MgNiTi2O6 (R3, rhombohedral), under an applied pressure of 5 GPa | DFT-PBEsol | net magnetic moment μ: 0.20 μB/atom
Pt2Ge (P63/mmc, hexagonal), using the Ni2Ge cell parameters | DFT (r2SCAN) | mean distance to the closest neighbouring atom: 2.371 Å | average Pt-site bond length (first coordination sphere): 2.565 Å
B3N2P (Imm2, orthorhombic), -0.8% [100] uniaxial strain | mBJ | calculated smallest direct gap: 1.578 eV
CrSi (P213, cubic), +1.5% uniaxial deformation along [111], cell otherwise fixed | DFT-PBEsol | electronic density of states near the Fermi level (within about 0.2 eV): 1.075 states/eV per atom | E_strain: 3.105 meV/atom | tension-positive uniaxial stress: 5.696 GPa